| compound | case | functional | mean distance from silicon to the coordinated fluorine atoms [Å] | mean distance from silicon to its oxo oxygen atoms [Å] | number of solute–H···OH₂ hydrogen bonds to the outer waters | no. of H-bonds accepted from outer H₂O |
|---|---|---|---|---|---|---|
| SiO2F2²⁻ ion in water solution | tetrahedrally coordinated, S = 0 state | B3LYP-D4/C-PCM with 12 explicit outer waters | 1.637 | 1.588 | 0.00 | 7 |